Ge₃STe₂ (Cm); GLLB-SC; computed direct band gap: 0.794 eV